Simulation summary

With r2SCAN+rVV10, we obtain for a short-circuited capacitor of tetragonal P4mm PbTiO3 (001) between a SrO-terminated SrRuO3(001) bottom electrode and a SrO-terminated SrVO3(001) top electrode (17 cation planes thick, ending in TiO2, cubic perovskite SrRuO3 and cubic perovskite SrVO3 strained to fit the film, abrupt single-domain model, polarized away from the top interface, at the interface that the polarization points toward) (remark: not checked against measurements) an areal density of Ti(film)–Sr(electrode) contacts of 26.6 per nm², a closest Ti(film)···Sr(electrode) contact of 3.43 Å, an average Ti(film)–Sr(electrode) contact distance of 3.43 Å, an areal density of Pb(film)–Sr(electrode) contacts of 6.6 per nm², a closest Pb(film)···Sr(electrode) contact of 3.99 Å and an average Pb(film)–Sr(electrode) contact distance of 3.99 Å.

Calculations on a pair made of Ca substituting for Y and N substituting for O (CaY–NO) in bixbyite yttrium(III) oxide (charge +2, spin 1, on the Y site with 6 O at a mean 2.28 Å, about C1 symmetry, nucleus: Y with 5 O at 2.13 to 2.28 Å and 1 N at 2.67 Å, 2.67 Å from the atom with the most spin) with HSE06 yield a Voronoi atomic spin population ρ of 0.013 electrons, an integrated s spin density inside the atomic PAW sphere of 0.001 electrons, a p-projected spin magnetization within the atom's PAW sphere of 0.009 electrons, an integrated d spin density inside the atomic PAW sphere of 0.005 electrons and an atomic f spin population ρf (PAW sphere) of 0.003 electrons.

With HSE06 ΔSCF on r2SCAN+rVV10 geometries, we obtain for a surface O atom (bonded to 2 Ti, and to Si of the adsorbate; 0.9 Å below the adsorbate-free surface's top heavy atom) beside intact adsorbed SiH2Cl2 on anatase TiO2(001) hydroxylated to 4.7 terminal OH groups/nm² (coverage 0.78 per nm²) (remark: its lab check passed, but had no case like this; the real surface's full reconstruction is left out; partly dissociated, with a bond stretched by over 18%) a binding energy Eb of the oxygen 1s level with respect to the vacuum level of the surface without adsorbates (calibrated to one measured line) of 536.93 eV and an O 1s BE shift from the substrate signal of 1.17 eV.

With r2SCAN, we obtain for Si-site Ru impurity at the Frank partial bounding an extrinsic stacking fault in elemental silicon (Fd-3m) (Burgers vector 1/3⟨111⟩, line along ⟨110⟩, fault plane (111), core structure: 5/7 ring, with every atom fourfold, one defect per 15.4 Å of line) a nearest-neighbor distance of Ru at the dislocation core, charge state 0 of 2.23 Å, a Loewdin partial charge of the ruthenium atom at the dislocation core, for overall defect charge 0 of 0.11 e, a core-centre distance of the minimum-energy site, charge 0 of 0.9 Å and an excess Voronoi volume of its most stable site in the clean dislocation core, for charge state 0 of -3.9 %.

Calculations on a W atom (bonded to 6 C) of intact adsorbed W(CO)6 on pristine AlN (10-10) facet (coverage 1.08 per nm²) with HSE06 ΔSCF on r2SCAN+rVV10 geometries (remark: its lab check passed, but had no case like this; its calibration, in a metal, may not carry over; at best metastable, as a reacted form is lower; a bond of the surface opens; less sure for a transition metal in a compound) yield a binding energy Eb of the tungsten 4f7/2 level with respect to the vacuum level of the surface without adsorbates (calibrated to one measured line) of 35.32 eV.

Calculations on an extra Co atom in amorphous Y2O3 (charge +1, Fermi level at mid-gap, mean over cells' lowest sites) with PBEsol on r2SCAN geometries (remark: not checked against measurements; a learned potential made the glass; the glass settled further in some cells) yield a solution energy with bulk cobalt as the reference state of 1.32 eV and a dissolution energy with respect to a free Co atom of -4.50 eV.

With HSE06-D3(BJ)//r2SCAN+rVV10, we obtain for the reaction Al* + 3 F* + 2 CH3CN(g) → Al vacancy + AlF3(CH3CN)2(g) at a top Al atom (originally bonded to 6 F) on 6-fold site of α-AlF3(01-12) (1.92 nm² cell) (remark: not checked against measurements) an overall ΔE per removed atom of 3.46 eV.

Calculations on the surface step CH3OH* + O* → CH3O* + OH* on an Ru(10-15) slab carrying 8.9 preadsorbed O atoms per nm² (1.35 nm² cell) with RPBE//rev-vdW-DF2 (remark: the layer rearranges into a higher form than its reference, and a lower one may exist; the search may have missed a lower arrangement of the layer; the top lies below the separated reactants or products) yield a reverse activation barrier from the separately adsorbed products of 0.25 eV and a transition-state energy relative to that on the clean surface, both referenced to the gas phase of 0.73 eV.

With r2SCAN ΔSCF on r2SCAN+rVV10 geometries, we obtain for a Ti atom (in C7H13N2Ti; bonded to 2 N and 5 C, and to N of the surface) of the adsorbed product of the step N-Ti(C5H5)(NMe2)2* + NH3 → N-Ti(C5H5)(NH2)(NMe2)* + HNMe2 (earlier: TiCp(NMe2)3 binds at N-H and loses NMe2 as HNMe2) on TiN(111) with a complete NH monolayer at the would-be N positions (coverage 1.08 per nm²) (remark: its lab check passed, but had no case like this; an idealized termination; the product may have lower forms; less sure for a transition metal in a compound) a Ti 2p3/2 BE shift from the substrate signal of 1.06 eV, an initial-state contribution to the substrate-referenced titanium 2p3/2 binding-energy shift of 0.80 eV and a ΔBE_final(Ti 2p3/2) vs. substrate peak of 0.26 eV.

With r2SCAN+rVV10, we obtain for yttrium and molybdenum co-doped Hf0.5Zr0.5O2, antipolar orthorhombic phase (Pbca), at 12.5% and 6.25% of cation sites, respectively (stress-free, one quasi-random Hf13Zr13Y4Mo2O64 cell) an average Bader charge per Y atom of 2.25 e, an average Bader charge per Hf atom of 2.73 e, an average Bader charge per Zr atom of 2.69 e, an average Bader charge per Mo atom of 2.84 e and an average Bader charge per O atom of -1.33 e.

Calculations on missing O atom with S added, near the boundary of amorphous HfO2 on amorphous In2O3 (1.0 Å into the amorphous HfO2 from interface 1) with HISS (remark: one site in one model; a lower structure may be missing; includes a wider rearrangement of the stack; its depth differs with its charge; not checked against measurements) yield a S binding energy with EF at the valence band edge of a-In2O3 (free-atom reference, positive = bound) of 9.91 eV and a dissociation energy for release of a free S atom, EF at midgap of a-In2O3 of 3.99 eV.

Calculations on monoclinic (P21/c) HfO2 with Sn on 6.25% of the cation sites (clamped to the polar phase's (111) plane at 0% biaxial strain, in its own lowest orientation, one quasi-random Hf30Sn2O64 cell) with PBEsol (remark: not checked against measurements; the monoclinic phase is strongly distorted) yield a calculated bandgap (counting any defect levels) of 3.93 eV.

With DD-r2SCAN, we obtain for Mg substituting for Ge (MgGe) in alpha-quartz germanium oxide (P3121) (net spin 0 μB at charge 0 and 1 μB at charge -1, in a metastable form at charge 0) (remark: it has rearranged away from the named sites) a (0/-) charge transition level above the VBM of 2.85 eV and a (0/-) charge transition level below the CBM of 4.97 eV.

Calculations on the etch step H(g) → H (on the site's own Si), with the surface's N-Si parted (the first reaction of H• near the Si-N back bond (to *NH) of (*N)2(*NH)SiF) on β-Si3N4(0001) with 6.0 F and 6.0 NH per nm² (1.50 nm² cell) with r2SCAN+rVV10 (remark: this method missed its lab check on barriers; a lower path may exist; another bond may react more easily; semilocal DFT tends to lower or remove radicals' barriers; the saddle may be that of another motion) yield an activation barrier relative to the adsorbed reactants of 1.32 eV, a relative TS energy (separated reactants = 0) of 1.21 eV, a reverse barrier of 0.14 eV and an overall energy barrier (largest rise from any state to a later one) of 1.32 eV.

With r2SCAN on HSE06 geometries, we obtain for a pair made of In substituting for Sn and Nb substituting for Sn (InSn–NbSn) in rutile tin(IV) oxide (charge +1, spin 1/2, about Cs symmetry, nucleus: Sn with 6 O at 2.01 to 2.18 Å, 2.18 Å from the atom with the most spin) a Voronoi atomic spin population ρ of -0.007 electrons.

With PBE0-D3(BJ) on r2SCAN+rVV10 geometries, we obtain for the reaction Si-C + H2 → Si-H + H-C of one molecule with one Si-C bond in hydrogenated a-SiCN containing 21 atom % H (Si46N32C26H28 supercell) (at one 1.96 Å bond picked as typical, with the attacked Si bonded to 3 N and 1 C, and the leaving C to 4 Si at angles of 111°, 122° and 127° to the bond) (remark: the same calculation in r2SCAN+rVV10 missed its lab check on reaction energies; the glass is a bond-switching model; this glass's gap and easiest reactions may be those of defects) a ΔE_rxn (vs. free molecule + empty glass, negative = favourable) of 0.85 eV.

With HSE06, we obtain for B on Si's site next to Mg on Si's site in 4H-SiC (P63mc) (on the quasi-cubic site of Si and the quasi-cubic site of Si, net spin 2 μB at charge -1 and 1 μB at charge -2) (remark: the spin is unsure) a configuration-coordinate difference ΔQ between the q = -1 and q = -2 equilibrium geometries of 0.75 amu^½ Å and a maximum ionic displacement between the -1 and -2 charge states of 0.06 Å.

Calculations on a C atom (bonded to H and 2 C, and to Mo of the surface; C-C 1.43 to 1.46 Å, C-surface Mo 2.21 Å; one of 2 alike) of intact adsorbed benzaldehyde on bare Mo(110) (coverage 0.89 per nm²) with r2SCAN ΔSCF on r2SCAN+rVV10 geometries (remark: not checked against measurements) yield a core-level C 1s binding-energy shift (relative to C bonded to H and 2 C in gaseous benzaldehyde, C-C 1.38 to 1.39 Å, after adding the adsorbate-free surface's work function) of -2.12 eV, an initial-state part of the C 1s shift (relative to C bonded to H and 2 C in gaseous benzaldehyde, C-C 1.38 to 1.39 Å, after adding the adsorbate-free surface's work function) of 0.74 eV and a final-state (screening) part of the C 1s shift (relative to C bonded to H and 2 C in gaseous benzaldehyde, C-C 1.38 to 1.39 Å, after adding the adsorbate-free surface's work function) of -2.86 eV.

With a collision-limit estimate on CCSD(T)//PBE0-D3(BJ), we obtain for the gas-phase reaction OsO → Os + O (remark: not checked against measurements; spin-orbit coupling is treated only roughly; a ground state's spin is unsure; the program warned about an electronic state) an upper bound on log10(k∞/s⁻¹) at 200 °C of -37.0, an upper bound on log10(k∞/s⁻¹) at 300 °C of -27.8 and an upper bound on log10(k∞/s⁻¹) at 400 °C of -21.3.

Calculations on w-ZnO with 4.17% Y and 2.08% compensating vacancies on the cation sublattice (stress-free, one quasi-random Zn45Y2O48 cell) with PBEsol (remark: not checked against measurements) yield an a of 3.246 Å and a c lattice parameter of 5.197 Å.

With harmonic transition-state theory on RPBE//rev-vdW-DF2, we obtain for the reaction Rh(hfac)(CO)2* → Rh(hfac)(CO)* + CO* on Rh(111) precovered with 7.6 O per nm² (1.57 nm² cell, hfac: hexafluoroacetylacetonate) (remark: the layer rearranges into a higher form than its reference, and a lower one may exist; the layer has a lower arrangement that the search missed; the search may have missed a lower arrangement of the layer; may be too fast, as any rise to the separated fragments isn't counted; the reactant is unbound in this method, so this means little) a log₁₀ of the forward rate constant kf (s⁻¹) at 200 °C of 6.6, a log₁₀ of the forward rate constant kf (s⁻¹) at 300 °C of 7.8 and a log₁₀ of the forward rate constant kf (s⁻¹) at 400 °C of 8.6.

With r2SCAN+rVV10, we obtain for the MoSi2N4/MoSi2N4 bilayer at 0° twist in AbBcBbA BcCaCcB registry (at +2% biaxial strain, sites lettered from the bottom, anions in capitals) (remark: not checked against measurements) an E_VBM(Γ) − E_vac (top side) of -5.123 eV, a proportion of the valence-band-edge state localised in layer 1 from the bottom of 95 %, a proportion of the valence-band-edge state localised in layer 2 from the bottom of 5 %, an E_CBM(K) − E_vac (top side) of -3.830 eV, a layer-resolved CBM weight (layer 1, numbered bottom to top) of 0.00 % and a layer-resolved CBM weight (layer 2, numbered bottom to top) of 100 %.

With r2SCAN, we obtain for an In atom (with a share of the trapped electrons; neighbours O at 2.15, 2.15, 2.23 and 2.34 Å; nearest metal Zn at 2.70 Å; 2.08 Å from the defect) at an O vacancy (charge 0; the missing O was bonded to 2 In and 1 Zn; nearest metals Zn at 1.2 Å, In at 1.9 Å, In at 2.1 Å, Zn at 3.2 Å and Zn at 3.4 Å) in amorphous In-Zn-O with In:Zn = 1:3 (remark: a learned potential made the glass) a change in atomic-sphere s occupancy Δns (same atom, with the defect minus without) of 0.10.

With DD-PBE0 on HSE06 geometries, we obtain for Mg on Al's site next to Mg on Al's site in theta-Al2O3 (C2/m) (charge 0, spin 1, on the Al site with 6 O at a mean 1.93 Å and the Al site with 6 O at a mean 1.93 Å, about Ci symmetry, nucleus: Mg with 6 O at 1.96 to 2.13 Å, part of the defect, 2.13 Å from the atom with the most spin, mean of 2 alike) a Voronoi atomic spin population ρ of -0.004 electrons.